In experiments on BiFeO3 (perovskite), the saturation moment per atom is 0.01 μB (in a saturating field, 5 K, weak ferromagnetism of canted antiferromagnet, epitaxial film, SQUID magnetometry). Calculations on rhombohedral bismuth ferrite in R3c ((0001) plane strained biaxially by +1.2%) with PBE yield a net magnetization of 0.00 Bohr magnetons per atom.